We ran r2SCAN+rVV10 on a shorted FeCAP made of (001)-oriented Pca21 Hf0.5Zr0.5O2 and W(110) electrodes (8 cation planes thick, ordered alloy, bcc W strained to fit the film, abrupt single-domain model, polarization counted from cubic fluorite, with 1/2 O removed and 1/2 N added for each outermost cation at its top interface, polarized toward the top interface, at the interface that the polarization points toward) (remark: not checked against measurements; the film reconstructed here) and found that its areal density of contacts from the film's Zr to the electrode's W is 12.6 per nm², its shortest length of contacts from the film's Zr to the electrode's W is 2.80 Å, its mean length of contacts from the film's Zr to the electrode's W is 3.16 Å, its areal density of contacts from the film's Hf to the electrode's W is 15.1 per nm², its shortest length of contacts from the film's Hf to the electrode's W is 2.88 Å and its mean length of contacts from the film's Hf to the electrode's W is 3.29 Å.